DFT results

At the DFT-PBEsol level, orthorhombic CoLi₄N₂ (#71) (remark: without LO-TO splitting) shows a highest zone-center phonon frequency of 790 cm⁻¹. At the DFT-PBEsol level, HfV2N (P4/nmm) shows a formation energy of -0.95 eV per atom. At the MACE-MPA-0 (machine-learned potential) level, orthorhombic CuPd₂V (#69) shows a shear modulus (Hill average) of 75.16 GPa, a Young's modulus (Hill average) of 195.3 GPa, a Poisson's ratio (Hill average) of 0.299, a longitudinal speed of sound in a polycrystal of 5.207 km/s, a transverse speed of sound in a polycrystal of 2.787 km/s and an elastic Debye temperature of 384.1 K. According to DFT-HSE06, AgCuHgGeS4 (I-4) (-3% uniaxial strain along [100], other dimensions held) has a mean distance to the nearest neighbour of 2.309 Å, a shortest distance from S to its first shell of neighbours of 2.221 Å and a longest distance from S to its first shell of neighbours of 2.556 Å.